Compound & Symmetry & Functional & Other spins edge below the valence band top [eV] & Other spins edge above the conduction band bottom [eV] \\
\hline
Ni5O4(AsO4)2 & C2 & r²SCAN+U & 0.51 & 0.58 \\
CeIn₃Cl₆ & P2₁/c, no. 14 & r²SCAN+U & 0.62 & 0.56 \\
Li₈Mn₂Pd₂O₁₁ & P1, no. 1 & r²SCAN+U & 0.15 & 0.69 \\
CsCeMo₂O₈ & P-3m1, no. 164 & r²SCAN+U & 3.21 & 0.04 \\
C₁₅H₁₂CoN₆O₃ & P-1, no. 2 & r²SCAN+rVV10 & 0.05 & 1.61 \\
Ra₃Sc₂AmO₉ & P-3m1, no. 164 & DFT (r2SCAN) & 0.31 & 1.53 \\
Na₂UPu₂S₆ & C2/m, no. 12 & r²SCAN+rVV10 & 2.06 & 0.92 \\
CrAsTe & P2₁3, no. 198 & DFT (r2SCAN) & 0.17 & 0.49 \\
CuC12N4H8Br2 & P-1 & r²SCAN+rVV10 & 0.51 & 0.96 \\
LaMnO₄ & P2₁/c, no. 14 & r²SCAN+U & 1.20 & 0.96 \\
BaPuS₃ & Pnma, no. 62 & r²SCAN+rVV10 & 0.64 & 1.19 \\
TlInUCl6 & P-31c & r²SCAN+U & 0.52 & 0.92 \\
Cs2RbVOF5 & I4mm & r²SCAN+U & 2.44 & 0.77 \\
Li₃CeSc₂Se₆ & C2/m, no. 12 & DFT (r2SCAN) & 1.32 & 0.05 \\
Ni2Fe3Sb(PO4)6 & R3 & r²SCAN+U & 0.03 & 0.12 \\
Tutton salt Rb₂Cr(SO₄)₂·6H₂O & - & r²SCAN+U & 3.24 & 0.27 \\